First-principles data

- Au [Fm-3m, No. 225], rhodium on the gold sublattice at the γus configuration for (111) slip by 1/6[11-2]: RPBE on r²SCAN geometries (remark: not checked against measurements) segregation energy (on the site nearest the fault plane, negative if bound) 0.105 eV, segregation energy (on the lowest site near the fault, negative if bound) 0.007 eV
- self-trapped holes (a peroxide at charge +2) in amorphous In-Ga-Zn oxide (In:Ga:Zn = 3:1:2), on atoms within a few Å of an O site at the top of the valence band, originally bonded to Zn at 1.93 Å, Zn at 1.95 Å, Zn at 2.12 Å, In at 2.22 Å, Fermi level at the conduction band minimum, against the perfect film: r2SCAN meta-GGA (remark: a learned potential made the glass; not checked against measurements, and a related check on crystals missed; one site in one model; the holes would rather be in the valence band) formation energy (charge +2) 2.44 eV
- α-Al2O3 [R-3c, No. 167], N-C pair (NO–CAl), charge -2, C1 symmetry, atom: the defect's N, with 1 C and 3 Al as neighbours: r2SCAN meta-GGA on-site force constant (stiffest axis, with all other atoms held) 85.8 eV/Å², on-site force constant (middle axis, with all other atoms held) 15.9 eV/Å², on-site force constant (softest axis, with all other atoms held) 8.74 eV/Å²
- M-phase (P21/c) Hf0.5Zr0.5O2 (011) film with 8 layers of metal ions and vacuum on both sides, Hf and Zr in alternate planes, 2×1 cell, bare: r²SCAN+rVV10 (remark: not checked against measurements) mean bond length in cation layer 1 (counted from the surface, mean of both faces) 2.070 Å, mean bond length in cation layer 2 (counted from the surface, mean of both faces) 2.128 Å, mean bond length in cation layer 3 (counted from the surface, mean of both faces) 2.131 Å, mean bond length in cation layer 4 (counted from the surface, mean of both faces) 2.136 Å
- monoclinic ZrO2 [P21/c], Pd on Zr's site: r²SCAN with HSE06 band edges (remark: less sure for a partly filled d or f shell; the host's gap may be too narrow) transition level above valence band (-2/-3) 4.23 eV, transition level below conduction band (-2/-3) 0.97 eV
- wurtzite Al0.67Sc0.33N with Be on 8.33% of the cation sites and O on 8.33% of the anion sites, stress-free, one quasi-random Al28Sc16Be4N44O4 cell, lowest unconstrained path found for polarization reversal in 48 formula units: r²SCAN+rVV10 volume per cation site (at the transition state) 22.71 Å³, c/a ratio (at the transition state) 1.500, calculated band gap (at the transition state) 3.16 eV
- reaction AlH2(dmap)* → AlH(dmap)* + H* on Al/Ni-terminated NiAl(110), dmap: 1-dimethylamino-2-propoxide: optB88-vdW//rev-vdW-DF2 (remark: this method puts whole depositions too far uphill) reaction energy (each species adsorbed separately) -0.21 eV
- Si, F-vacancy pair (F_i–V_Si), in its lowest form at each charge: DD-r²SCAN transition level above valence band (+1/0) 0.33 eV, pressure coefficient of the transition level's height above the valence band (+1/0) -38 meV/GPa, pressure coefficient of the transition level's depth below the conduction band (+1/0) 21 meV/GPa
- a Si dangling bond (backed by three Si) near the interface of HfO2 on Si(001), 0.7 Å into the Si from interface 2, the lower (001) face of Si against HfO2, total charge 0, reaction: Si• + NH3 → Si-NH2 + H: HSE06 hybrid DFT (remark: one path at one site in one model; the released atom ends up bonded, not free; not checked against measurements) reaction energy (final less initial state) -0.08 eV
- bare (0001) face of ruthenium, reaction Ta(NtBu)(NMe2)3 → Ta(NtBu)(NMe2)2* + NMe2* (Ta(NtBu)(NMe2)3 = (tert-butylimido)tris(dimethylamido)tantalum) at a full inhibitor layer of (dimethylamino)trimethylsilane (bound by SiMe3(NMe2) → SiC5H14N* + ½ H2; 1.9 per nm²), less one molecule per cell,, 1.57 nm² cell: rev-vdW-DF2//r²SCAN+rVV10 (remark: not checked against measurements) reaction energy (from the separated reactants to the adsorbed products) -1.61 eV
- COOH/RhSi(011) (MnP-type, Si-terminated, axes b < a < c): optB88-vdW//rev-vdW-DF2 (remark: the same calculation in rev-vdW-DF2 missed its lab check) formation energy (against H2O(g), CH4(g) and H2(g)) 1.08 eV
- gaseous SiH3(OPh), name: (phenoxy)silane: binary-encounter-Bethe (BEB) theory on Hartree-Fock orbitals with an ωB97M-V threshold (remark: not checked against measurements) total electron-impact ionization cross section at 10 eV 0.369 Å², total electron-impact ionization cross section at 12 eV 1.08 Å², total electron-impact ionization cross section at 15 eV 2.57 Å², total electron-impact ionization cross section at 20 eV 6.02 Å², total electron-impact ionization cross section at 30 eV 11.5 Å², total electron-impact ionization cross section at 50 eV 16.2 Å²
- gas-phase dissociation InCl2(StBu) → InCl2 + StBu: B2GP-PLYP-D3(BJ)//ωB97X-D3(BJ) (remark: not checked against measurements) bond dissociation energy at 0 K 2.94 eV
- HfO2 [Pca21], Ti on Hf's site, in its lowest form at each charge: DD-r²SCAN (remark: the supercell may bias an open shell's anisotropy; not checked against measurements) lowest principal value of the elastic dipole (positive if it expands the crystal) (charge -2, Fermi level at the valence band top) 1.8 eV, middle principal value of the elastic dipole (positive if it expands the crystal) (charge -2, Fermi level at the valence band top) 8.4 eV, highest principal value of the elastic dipole (positive if it expands the crystal) (charge -2, Fermi level at the valence band top) 10.3 eV
- substitutional nitrogen impurity (N_O) in an amorphous oxide of In and Ga in the atomic ratio 2:1, at an O site originally bonded to Ga at 1.87 Å, Ga at 1.89 Å, In at 2.41 Å, In at 2.47 Å, Fermi level at the conduction band minimum, against ½N2 and ½O2: HSE06 (relaxed in HSE06) (remark: a learned potential made the glass; not checked against measurements, and a related check on crystals missed; one site in one model) formation energy (charge +1) 5.79 eV
- [MoO3(C2H2O3)]²⁻ in aqueous solution, distorted trigonal bipyramidal, singlet, ligand bound by 1 alcohol O and 1 carboxyl O; ligand, in any protonation state: glycolate: B3LYP-D4/C-PCM with no outer waters bond length from Mo to the ligand's alcohol O 1.969 Å, bond length from Mo to the ligand's carboxyl O 2.339 Å, bond length from Mo to oxo 1.747 Å
- the aqueous cleavage of the Ge-H bond of Ge(GeH3)(OH)2-H (a cluster model of germanium) by HF2⁻, 3 further explicit waters, etchant at 1 mol/L, associative path: ωB97M-V/SMD//B3LYP-D4 (remark: this method missed its lab check; ωB97M-V's barriers for Ge and SiGe are far above those from measured etch rates) Gibbs energy barrier at 25 °C (largest rise from the reactants or any minimum reached first) 113.6 kJ/mol, log10 of the Eyring rate per bond in s⁻¹ (25 °C, 1 mol/L of etchant) -7.1, log10 of the second-order Eyring rate constant per bond in L mol⁻¹ s⁻¹ (25 °C, dilute limit) -7.1
- InGaZnO4 [P2/m, No. 10], P-for-O substitution (PO), Ga and Zn ordered in rows, charge 0, spin 1/2, on the O site with 2 Ga and 2 Zn at a mean 2.03 Å, about Cs symmetry, nucleus: O with 1 Ga at 1.84 Å and 2 Zn at 1.95 to 1.98 Å, 2.87 Å from the atom with the most spin, mean of 2 alike: HSE06 hybrid DFT (remark: this charge is never the stable one) isotropic ¹⁷O hyperfine coupling a -48.8 MHz, axial ¹⁷O hyperfine coupling b (A∥ = a + 2b) -12.2 MHz, quadrupole coupling eQVzz/h of ¹⁷O 4.68 MHz, field-gradient asymmetry η 0.50, net spin on the atom (in its Voronoi cell) 0.075 electrons, net s spin on the atom (in its PAW sphere) 0.006 electrons
- Hf(NEtMe)4 adsorbed on bare CoSi2(111), ending in a Si-Co-Si trilayer, coverage 0.91 per nm², intact: r²SCAN+rVV10 (remark: not checked against measurements) adsorption energy (negative if bound) -3.65 eV
- gaseous MoO2EtCl⁺, doublet, cation of: chloro(ethyl)dioxomolybdenum: ωB97X-D3(BJ) Hirshfeld charge on the Mo atom 1.01 e, Hirshfeld charge on each O atom -0.22 e, Hirshfeld charge on the ethyl ligand 0.47 e, Hirshfeld charge on the Cl atom -0.04 e, Hirshfeld spin population on the Mo atom 0.21, Hirshfeld spin population on each O atom 0.05
- the gas-phase reaction AlMe2(NEt2) → AlMe2(NHEt) + C2H4: PBE0-D3(BJ) (remark: not checked against measurements) activation enthalpy at 298 K (one step) 280.2 kJ/mol, activation entropy at 298 K and 1 bar (one step) 3 J/(mol K)
- In-Ga-Zn oxide (amorphous, 2:1:2 metal atomic ratio), Ga atom (bonded to 4 O; 2.93 Å from the defect) at interstitial H (charge +1; as a hydroxyl; nearest metals Ga at 2.3 Å, Zn at 2.4 Å, Ga at 2.5 Å, Ga at 2.9 Å and In at 3.3 Å): r2SCAN meta-GGA (remark: such values missed their lab check; a learned potential made the glass; includes a lasting rearrangement of the glass) quadrupole coupling C_Q of ⁷¹Ga 14.0 MHz, field-gradient asymmetry η 0.33
- surface reaction SiHI2_ads → SiHI_ads + I_ads on single-crystal Mo(111): rev-vdW-DF2 (remark: the saddle is mainly another motion than the bond's breaking; a reactant or product has no intact minimum; further bonds break past the saddle) I-Si distance in the transition state (breaking bond) 2.71 Å, magnitude of the transition state's imaginary frequency (rigid slab) 26 cm-1, net Bader charge on the adsorbate in the transition state -0.66 e, zero-point correction to the forward barrier -0.01 eV
- Lu-substituted wurtzite AlN (8.33% cation-site substitution), (0001) film at +3% biaxial strain, one quasi-random Al44Lu4N48 cell: r²SCAN+rVV10 (remark: not checked against measurements) static permittivity perpendicular to c (at fixed strain) 8.76, static permittivity along c (at fixed strain) 10.84
- monoclinic (P21/c) ZrO2 with Gd on 12.5% of the cation sites and F on 6.25% of the anion sites, stress-free, one quasi-random Zr28Gd4O60F4 cell: DFT (PBEsol) (remark: not checked against measurements) shortest edge of the pseudocubic cell 5.199 Å, middle edge of the pseudocubic cell 5.237 Å, longest edge of the pseudocubic cell 5.350 Å
- the reactant complex of the gas-phase abstraction Ru(PhEt)(chd) + H → Ru(cyclo[CH2CHCHCHCHCH])(PhEt) + H2, doublet; PhEt: ethylbenzene, chd: 1,3-cyclohexadiene: ωB97X-D3(BJ) C-H distance (bond that the reaction breaks) 1.10 Å, C-H Mayer bond order (bond that the reaction breaks) 0.94, H-H distance (bond that the reaction forms) 2.55 Å, H-H Mayer bond order (bond that the reaction forms) 0.00
- the aqueous cleavage of the Si-F bond of Si(OSiH3)2(OH)-F (a cluster model of fluorinated SiO2) by water, 3 further explicit waters, in pure water, an alternative to the lowest path found, associative path: ωB97M-V/SMD//B3LYP-D4 (remark: this method missed its lab check) Gibbs energy barrier at 25 °C (largest rise from the reactants or any minimum reached first) 73.4 kJ/mol
- In,Ta-codoped polar orthorhombic HfO2 (Pca2₁) with 12.5% In and 12.5% Ta on the cation sites, stress-free, one quasi-random Hf24In4Ta4O64 cell, single domain, axis 1 the long one and 3 along the polarization as counted from fluorite: r²SCAN+rVV10 (remark: not checked against measurements) elastic constant C11 358 GPa, elastic constant C22 400 GPa, elastic constant C33 388 GPa, elastic constant C23 132 GPa, elastic constant C13 102 GPa, elastic constant C12 142 GPa
- yttrium and tantalum co-doped HfO2, monoclinic P21/c polymorph, 6.25% and 6.25% of cation sites respectively, clamped to the polar phase's (001) plane at +2% biaxial strain, in its own lowest orientation, one quasi-random Hf28Y2Ta2O64 cell: DFT-LDA (remark: not checked against measurements) calculated band gap (counting any defect levels) 3.54 eV
- dried amorphous SiO2, with strained, exposed Si and 1.4 free OH per nm², reacted GaEt3 (split into C4H10Ga (on O) and C2H5 (on Si)), coverage 0.69 per nm²: r²SCAN on r²SCAN+rVV10 geometries (remark: one small patch, and a learned potential made the glass; the surface is metastable, as it has a lower form; other products may be lower) shift of the vacuum level by the adsorbate (relative to the adsorbate-free surface) -0.62 eV
- gas-phase dissociative ionization e⁻ + AlMe2(nBu) → AlMe(nBu)⁺ + CH3 + 2 e⁻: ωB97M-V//ωB97X-D3(BJ) (remark: not checked against measurements) thermochemical threshold energy at 0 K 9.14 eV
- amorphous Si3N4 surface with 4.3 NH2 nm⁻² and 4.3 NH nm⁻², TiCl4 adsorbed on a full inhibitor layer of acetylacetone (enol) (bound by Hacac + NH2* → C5H7O2* + NH3; 3.4 per nm²), less one molecule per cell,, 1.16 nm² cell: transition-state theory on rev-vdW-DF2//r²SCAN+rVV10 (remark: not checked against measurements; one patch of a glass that a learned potential made; the slab has a lower form; with estimated vibrations) Arrhenius activation energy of molecular desorption (250 °C) 0.91 eV, log10 of the rate constant of molecular desorption in s⁻¹ (150 °C) 7.4, log10 of the rate constant of molecular desorption in s⁻¹ (250 °C) 9.5, log10 of the rate constant of molecular desorption in s⁻¹ (350 °C) 10.9